Within r²SCAN+rVV10 with HSE06 band edges, the cubic ZnSe(110)/hexagonal InGaO₃(112̄0) heterointerface is found to have a barrier height for holes going from ZnSe to InGaO₃ of 2.05 eV and a barrier height for electrons going from InGaO₃ to ZnSe of 1.10 eV.